Simulation summary

At the hybrid DFT (HSE06) level, a Ni-on-W substitution in BaWO4 (space group No. 15) (1 in 4) shows a calculated widest gap near the Fermi level of 1.777 eV, a calculated gap between filled and empty levels of 1.777 eV, a net spin moment of the cell of 4 μB and a largest spin moment on one atom of 1.214 μB.
According to TM, CsRb3Cd2Sn2 (space group No. 6) has a calculated widest gap near the Fermi level of 0.245 eV and a calculated gap between filled and empty levels of 0.245 eV.
At the PBEsol+D3 level, ZnGa2Se4 (space group P-42m) shows a calculated widest gap near the Fermi level of 1.150 eV and a calculated gap between filled and empty levels of 1.150 eV. In experiments on ZnGa2Se4 (phase not stated), the band gap is 2.2 eV (298 K, approximate).
At the hybrid DFT (HSE06) level, the neutral Se vacancy (site 4 of 5) in ordered Cd0.4Zn0.6Se (space group No. 160) (40-atom cell) shows a calculated widest gap near the Fermi level of 1.758 eV and a calculated gap between filled and empty levels of 1.758 eV.
According to LDA+U, Cu2ZnSiSe2Te2 (space group C2) has a calculated widest gap near the Fermi level of 0.646 eV and a calculated gap between filled and empty levels of 0.646 eV.
At the DSH level, Al8P3As4Sb (space group No. 6) shows a calculated widest gap near the Fermi level of 1.764 eV and a calculated gap between filled and empty levels of 1.764 eV.
At the AM05 level, neutral interstitial H in Pb7Se4Te3 (space group No. 71) (28-atom cell) shows a calculated widest gap near the Fermi level of 0.465 eV and a calculated gap between filled and empty levels of 0.000 eV.
At the HSE12 level, an As-on-S substitution in ordered Mg0.5Hg0.5S (space group No. 122) (1 in 16) (remark: doubtful) shows a calculated widest gap near the Fermi level of 0.960 eV, a net spin moment of the cell of 1 μB and a largest spin moment on one atom of 0.391 μB.
According to hybrid DFT (HSE06), an I-on-At substitution (4-fold site) in CsCaAt3 (space group No. 63) (8.33% I) has a calculated widest gap near the Fermi level of 3.693 eV and a calculated gap between filled and empty levels of 3.693 eV.
According to HISS, a C-on-B substitution in AlBAs2 (space group No. 115) (1 in 8) has a calculated widest gap near the Fermi level of 0.511 eV and a calculated gap between filled and empty levels of 0.000 eV.
According to AK13, a Na-on-Sc substitution (site 3 of 3) in monoclinic Sc2O3 (1 in 12) has a calculated widest gap near the Fermi level of 3.005 eV and a calculated gap between filled and empty levels of 0.505 eV. In experiments on undoped Sc2O3 (Ia-3), the band gap is 5.7 eV.
According to hybrid DFT (HSE06), the neutral S vacancy (next to 1 Cd, 2 Mg and 1 Zn) in MgCdZnS3 (space group No. 8) (36-atom cell) has a calculated widest gap near the Fermi level of 2.809 eV and a calculated gap between filled and empty levels of 2.809 eV.
According to hybrid DFT (HSE06), a Si-on-Sn substitution in Mg2SnGeN4 (space group No. 31) (1 in 4) has a calculated widest gap near the Fermi level of 3.039 eV and a calculated gap between filled and empty levels of 3.039 eV.
According to DFT (PBEsol), the neutral Sr vacancy in Na2SrSnI6 (space group No. 146) (40-atom cell) has a calculated widest gap near the Fermi level of 2.514 eV and a calculated gap between filled and empty levels of 0.000 eV.
At the RS-DDH level, a Te-on-Cl substitution (site 2 of 3) in TlZnCl3 (space group No. 9) (1 in 18) (remark: doubtful) shows a calculated widest gap near the Fermi level of 2.973 eV.
According to HISS, a Pt-on-Ni substitution in Ca4NiO6 (space group No. 167) (1 in 4) has a calculated widest gap near the Fermi level of 3.399 eV and a calculated gap between filled and empty levels of 3.399 eV.
According to hybrid DFT (HSE06), Bi6As2SbS11 (space group P1) (far pair) (remark: doubtful: the cells may differ in a second way, such as a distortion that only some of them made, so their differences needn't come from the stated change) has a calculated widest gap near the Fermi level of 1.110 eV and a calculated gap between filled and empty levels of 1.110 eV.
At the GW (G₀W₀@HSE06) level, a N-on-P substitution in Mg2Sn2PAs3 (space group No. 5) (1 in 4) shows a calculated widest gap near the Fermi level of 1.169 eV and a calculated gap between filled and empty levels of 1.169 eV.
At the hybrid DFT (HSE06) level, the neutral K vacancy in CsK2Au3Sb2 (space group No. 166) (32-atom cell) shows a calculated widest gap near the Fermi level of 1.008 eV and a calculated gap between filled and empty levels of 0.000 eV.
According to hybrid DFT (HSE06), InAl7N8 (space group Pm) has a calculated widest gap near the Fermi level of 3.945 eV and a calculated gap between filled and empty levels of 3.945 eV.
According to DFT (PBEsol), a Br-on-Se substitution in NaAlSe2 (space group No. 122) (1 in 16) (remark: doubtful: the moment doesn't fit the electron count, so bands are partly filled on this k-mesh) has a calculated widest gap near the Fermi level of 2.183 eV and a calculated gap between filled and empty levels of 0.000 eV.
According to r2SCAN+D3(BJ), the neutral Zn vacancy (site 2 of 7) in Zn7S5SeTe (space group No. 160) (42-atom cell) has a calculated widest gap near the Fermi level of 1.373 eV and a calculated gap between filled and empty levels of 0.000 eV.
At the DFT (r2SCAN) level, a neutral Ga vacancy (site 2 of 3) in Ga3AlP3As (space group Pmm2) (32-atom cell) (remark: doubtful: the moment doesn't fit the electron count, so bands are partly filled on this k-mesh) shows a calculated widest gap near the Fermi level of 1.239 eV and a calculated gap between filled and empty levels of 0.000 eV.
At the HISS level, Cs2Al2P2O9 (space group P-1) shows a calculated widest gap near the Fermi level of 7.728 eV and a calculated gap between filled and empty levels of 7.728 eV.